Simulation summary

[EAM (force field)] TaMo (Cmmm), (1 0 0) surface plane, 4.9 Å thick: surface energy = 2.48 J/m²
[PBEsol] CdPtF6 (R-3), neutral F_i center, 32-atom supercell: calculated maximum bandgap in the neighbourhood of the Fermi energy = 2.129 eV, calculated occupied-unoccupied gap = 0.000 eV
[PBE] Ta2O5 (Cmmm), W substituting for Ta, 25% W (remark: doubtful): total spin magnetic moment of the cell = 0.280 μB, max. atomic spin moment ms = 0.081 μB
[PET-MAD-S 1.6 (machine-learned potential)] β-BaCu2S2, (1 0 0) surface plane, 5.8 Å thick: surface energy = 0.89 J/m²